DFT results

compound; space group; functional; result
ZnCuSn2O6; R3; SevenNet-l3i5 (machine-learned potential); highest zone-center phonon frequency of the computed cell 555.9 1/cm
BaSrNi2Zn2Ge4; C222; SevenNet-0 (machine-learned potential); "highest zone-center phonon frequency of the computed cell 172.2 1/cm; alloy formation enthalpy from the I-4m2 parent compounds SrNiZnGe2 and BaNiZnGe2 3.056 meV per atom"
Ga2Te2S3; C2/m; PET-OMAD-S+D3(BJ) (machine-learned potential); highest zone-center phonon frequency of the computed cell 334.6 1/cm
PdPt3Cu4; Im-3m; PET-OMAD-S (machine-learned potential); "highest zone-center phonon frequency of the computed cell 239.7 1/cm; alloy formation enthalpy from the Pm-3m parent compounds PdCu and PtCu -11.05 meV per atom"